Computed values

Q: What does HSE06 give for MnZrF6·5H2O [#5]?
A: The electronic dielectric constant is 2.20, the RI is 1.48, the birefringence is 0.027, the normal-incidence reflectance below the band gap is 0.038 and the α_el is 14.4 Å³ per formula unit.

Q: What does r²SCAN give for BaMg2OsH8 [#131] (remark: has imaginary modes)?
A: The electronic dielectric constant is 4.22, the RI is 2.05, the birefringence is 0.093, the normal-incidence reflectance below the band gap is 0.119, the α_el is 16.5 Å³ per formula unit and the ω_LO,max is 1811 cm⁻¹.

Q: What does r2SCAN and r2SCAN+rVV10 give for SrCa4Te5 [I4/mmm]?
A: The electronic dielectric constant is 5.81, the lattice contribution to the static dielectric constant is 5.50, the RI is 2.41, the birefringence is 0.000, the normal-incidence reflectance below the band gap is 0.171 and the α_el is 48.6 Å³ per formula unit.

Task: estimate the r2SCAN+rVV10 and PBEsol result for TlGdSe2 [#166].
Answer: electronic dielectric constant 8.83, lattice contribution to the static dielectric constant 13.1, RI 2.97, birefringence 0.055, normal-incidence reflectance below the band gap 0.246 and α_el 20.1 Å³ per formula unit

Task: estimate the HSE06 result for Y2SeF4 [R-3m].
Answer: electronic dielectric constant 3.97, RI 1.99, birefringence 0.106, normal-incidence reflectance below the band gap 0.110 and α_el 11.9 Å³ per formula unit

Q: What does HSE06 give for ScV2O6 [#8]?
A: The electronic dielectric constant is 4.10, the RI is 2.02, the birefringence is 0.111, the normal-incidence reflectance below the band gap is 0.115 and the α_el is 14.6 Å³ per formula unit.

Task: estimate the HSE06 result for Na3AlH6 (trisodium hexahydroaluminate) [#14].
Answer: electronic dielectric constant 3.08, RI 1.75, birefringence 0.005, normal-incidence reflectance below the band gap 0.075 and α_el 10.9 Å³ per formula unit

Q: What does r²SCAN give for Li2CaSiO4 (lithium calcium silicate) [#121]?
A: The electronic dielectric constant is 2.90, the lattice contribution to the static dielectric constant is 6.24, the RI is 1.70, the birefringence is 0.022, the normal-incidence reflectance below the band gap is 0.068 and the α_el is 7.56 Å³ per formula unit.

Task: estimate the r2SCAN and r2SCAN+rVV10 result for SrCaZnSbAs [#36].
Answer: electronic dielectric constant 9.70, lattice contribution to the static dielectric constant 7.05, RI 3.11, birefringence 0.110, normal-incidence reflectance below the band gap 0.264 and α_el 23.8 Å³ per formula unit

Q: What does HSE06 give for ZnIn2Te3Se [#1]?
A: The electronic dielectric constant is 7.90, the RI is 2.81, the birefringence is 0.093, the normal-incidence reflectance below the band gap is 0.226 and the α_el is 37.0 Å³ per formula unit.

Task: estimate the r2SCAN+U and HSE06 result for ZnNi9O10 [#2].
Answer: electronic dielectric constant 5.02, lattice contribution to the static dielectric constant 7.52, RI 2.24, birefringence 0.005, normal-incidence reflectance below the band gap 0.147 and α_el 25.2 Å³ per formula unit

Q: What does HSE06 give for Ag3VS4 [P-43m]?
A: The electronic dielectric constant is 4.85, the RI is 2.20, the birefringence is 0.000, the normal-incidence reflectance below the band gap is 0.141 and the α_el is 27.9 Å³ per formula unit.

Task: estimate the HSE06 result for LiNO3·3H2O [#63].
Answer: electronic dielectric constant 2.14, RI 1.46, birefringence 0.154, normal-incidence reflectance below the band gap 0.035 and α_el 7.97 Å³ per formula unit
Experimentally, it has a refractive index of 1.365 (single crystal, at 589 nm, least principal value).

Q: What does HSE06 give for TaMnFeGe [#216]?
A: The electronic dielectric constant is 20.5, the RI is 4.52, the birefringence is 0.000, the normal-incidence reflectance below the band gap is 0.407 and the α_el is 10.5 Å³ per formula unit.

Task: estimate the HSE06 result for LiYSe2 [#166].
Answer: electronic dielectric constant 5.88, RI 2.42, birefringence 0.186, normal-incidence reflectance below the band gap 0.173 and α_el 13.7 Å³ per formula unit

Task: estimate the HSE06 result for AuScS2 [R3m].
Answer: electronic dielectric constant 8.32, RI 2.89, birefringence 0.277, normal-incidence reflectance below the band gap 0.235 and α_el 13.9 Å³ per formula unit

Task: estimate the r²SCAN result for 27R-SiC [R3m].
Answer: electronic dielectric constant 6.62, lattice contribution to the static dielectric constant 3.33, RI 2.57, birefringence 0.046, normal-incidence reflectance below the band gap 0.194 and α_el 3.22 Å³ per formula unit
In experiments on SiC (moissanite, P63mc), the size of the birefringence is 0.043 (synthetic). In experiments on SiC (phase not stated), the electronic permittivity is 6.7 (table mostly at 300 K) and the refractive index is 2.654.

Q: What does HSE06 give for LaInO3 (lanthanum indate) [#194]?
A: The electronic dielectric constant is 3.91, the RI is 1.98, the birefringence is 0.018, the normal-incidence reflectance below the band gap is 0.108 and the α_el is 9.23 Å³ per formula unit.

Q: What does HSE06 give for Ba2TiSnO6 [#225]?
A: The electronic dielectric constant is 4.57, the RI is 2.14, the birefringence is 0.000, the normal-incidence reflectance below the band gap is 0.132 and the α_el is 17.4 Å³ per formula unit.

Task: estimate the HSE06 result for Y6TeO12 [R-3].
Answer: electronic dielectric constant 3.67, RI 1.92, birefringence 0.027, normal-incidence reflectance below the band gap 0.099 and α_el 29.0 Å³ per formula unit

Task: estimate the r²SCAN result for NdP3O9·3H2O [#174].
Answer: electronic dielectric constant 2.52, lattice contribution to the static dielectric constant 3.70, RI 1.59, birefringence 0.050, normal-incidence reflectance below the band gap 0.052 and α_el 18.8 Å³ per formula unit

Q: What does HSE06 give for MgV2O6 (magnesium metavanadate) [#12]?
A: The electronic dielectric constant is 3.64, the RI is 1.91, the birefringence is 0.238, the normal-incidence reflectance below the band gap is 0.098 and the α_el is 13.0 Å³ per formula unit.

Q: What does r2SCAN and r2SCAN+rVV10 give for Cd3BeTe4 [#215]?
A: The electronic dielectric constant is 7.42, the lattice contribution to the static dielectric constant is 2.83, the RI is 2.72, the birefringence is 0.000, the normal-incidence reflectance below the band gap is 0.214 and the α_el is 40.6 Å³ per formula unit.

Task: estimate the r²SCAN result for BaPt2S3 [P41212].
Answer: electronic dielectric constant 7.66, lattice contribution to the static dielectric constant 8.18, RI 2.77, birefringence 0.307, normal-incidence reflectance below the band gap 0.220 and α_el 23.7 Å³ per formula unit

Q: What does r2SCAN and HSE06 give for Eu2Mg3H10 [#12] (remark: has imaginary modes)?
A: The electronic dielectric constant is 4.62, the RI is 2.15, the birefringence is 0.034, the normal-incidence reflectance below the band gap is 0.133, the α_el is 21.6 Å³ per formula unit and the ω_LO,max is 1494 cm⁻¹.

Q: What does HSE06 give for Mg3MnO4 [#139]?
A: The electronic dielectric constant is 3.40, the RI is 1.84, the birefringence is 0.027, the normal-incidence reflectance below the band gap is 0.088 and the α_el is 8.32 Å³ per formula unit.

Q: What does r²SCAN give for CdAu2F8 [#124]?
A: The electronic dielectric constant is 2.68, the lattice contribution to the static dielectric constant is 2.03, the RI is 1.64, the birefringence is 0.075, the normal-incidence reflectance below the band gap is 0.058 and the α_el is 14.6 Å³ per formula unit.

Q: What does r2SCAN+U and HSE06 give for Sr2FeO3 [#71]?
A: The electronic dielectric constant is 4.16, the lattice contribution to the static dielectric constant is 9.66, the RI is 2.04, the birefringence is 0.180, the normal-incidence reflectance below the band gap is 0.117 and the α_el is 11.0 Å³ per formula unit.

Task: estimate the HSE06 result for BaSr(SO4)2 [P-3m1].
Answer: electronic dielectric constant 2.30, RI 1.52, birefringence 0.009, normal-incidence reflectance below the band gap 0.042 and α_el 14.7 Å³ per formula unit

Task: estimate the r2SCAN+U and HSE06 result for Ca3Fe2(SeO3)6 [#167].
Answer: electronic dielectric constant 3.41, lattice contribution to the static dielectric constant 5.67, RI 1.85, birefringence 0.091, normal-incidence reflectance below the band gap 0.088 and α_el 43.9 Å³ per formula unit

Q: What does HSE06 give for HfZrO4 (HZO) [#65]?
A: The electronic dielectric constant is 4.21, the RI is 2.05, the birefringence is 0.122, the normal-incidence reflectance below the band gap is 0.119 and the α_el is 9.42 Å³ per formula unit.

Task: estimate the HSE06 result for Ba2Ag(PO4)2 [#12].
Answer: electronic dielectric constant 3.05, RI 1.75, birefringence 0.273, normal-incidence reflectance below the band gap 0.074 and α_el 21.1 Å³ per formula unit